Calculations on alpha-Ti (P6_3/mmc) (-1.2% biaxial strain in the (0001) plane) with PBEsol yield a ρλ figure of merit for basal-plane transport of 12.79 10⁻¹⁶ Ω m², a product of resistivity and electron mean free path along the c direction of 9.576 10⁻¹⁶ Ω m², a strain energy Es of 3.214 meV atom⁻¹ and an average in-plane stress (σxx + σyy)/2 (tensile > 0) of -2.491 GPa. With PBEsol, we obtain for β-Sn (I41/amd) (+2% biaxial strain in the (001) plane) a ρλ figure of merit for basal-plane transport of 7.721 10⁻¹⁶ Ω m², a product of resistivity and electron mean free path along the c direction of 9.372 10⁻¹⁶ Ω m², a strain energy Es of 7.304 meV atom⁻¹ and an average in-plane stress (σxx + σyy)/2 (tensile > 0) of 2.099 GPa.